First-principles data

crystal; space group; theory; result
C₃TaTiW; I4mm, No. 107; PBEsol; K_0 332 GPa
N₄SbTaZr₂; P6̄m2, No. 187; PBEsol; V/N 12.5 A^3/atom